Calculations on one impact of a neutral 25 eV Ar atom on clean amorphous Al$_{2}$O$_{3}$ surface (incident along the normal, on a line that passes 0.83 Å from O 1.5 Å below the top and 1.21 Å from Al 1.9 Å below the top, slab at 0 K) with r²SCAN molecular dynamics (remark: not checked against measurements; one trajectory, not a mean; a learned potential made the glass) yield a number of slab bonds broken and not re-formed between the remaining atoms after relaxation of 1 and a N$_{new}$, new bonds in the slab between remaining atoms after relaxing of 8. Calculations on one impact of a neutral 50 eV Ar atom on H/Si(111) at 1 ML on top Si sites with 5.2 H atoms per nm² swapped for F (incident along the normal, aimed at a point 0.1 Å from the highest Si atom, on a line that passes 0.10 Å from H 1.5 Å above the top and 0.10 Å from Si at the top, slab at 0 K) with r²SCAN molecular dynamics (remark: not checked against measurements; one trajectory, not a mean) yield a number of slab bonds broken and not re-formed between the remaining atoms after relaxation of 5 and a N$_{new}$, new bonds in the slab between remaining atoms after relaxing of 9.